Hf3Sn5S12 [Pm]; r2SCAN+rVV10; formation energy from the elements: -1.10 eV per atom
Sc2MoO6 [P2/c]; r2SCAN+U; formation energy from the elements: -3.06 eV per atom
LuYCo4 [Immm]; DFT (r2SCAN); formation energy from the elements: -0.12 eV per atom
CaNi2O4 [P2/c]; DFT (r2SCAN); formation energy from the elements: -1.67 eV per atom
LaMg9Pd2 [I41/amd]; DFT (r2SCAN); formation energy from the elements: -0.31 eV per atom
FeAuO2 [R-3m]; r2SCAN+U; formation energy from the elements: -1.09 eV per atom
Rb3Zn4As4Br [Amm2]; DFT (r2SCAN); formation energy from the elements: -0.65 eV per atom
thorium(IV) nitride [I-43d]; hybrid DFT (HSE06); formation energy from the elements: -1.59 eV per atom [measured: Th3N4 (R-3m): formation enthalpy -1.91 eV/atom (298 K)]
HZO [Pmma]; PBE0; formation energy from the elements: -3.62 eV per atom
Ag2Cd2Ga2Te3Se3 [C2]; DFT (r2SCAN); formation energy from the elements: -0.49 eV per atom
Mg4Te3S [Pmm2]; r2SCAN+rVV10; formation energy from the elements: -1.15 eV per atom
Hf2Zr2C3Cl2 [P-3m1]; r2SCAN+D4; formation energy from the elements: -1.45 eV per atom
Bi4Te [Cm], spin-unpolarized; r2SCAN+rVV10; formation energy from the elements: -0.06 eV per atom
strontium bromate [P21]; DFT (r2SCAN); formation energy from the elements: -0.70 eV per atom
Be2SeS [Pmn21]; r2SCAN+rVV10; formation energy from the elements: -1.08 eV per atom
Ba4Pt11In [R3m]; DFT (r2SCAN); formation energy from the elements: -0.75 eV per atom